Task: estimate the LDA result for a 2D sheet of SnSSe in P21/m (1 layer).
Answer: hole effective mass m_h* harmonically averaged over directions 0.473 m_e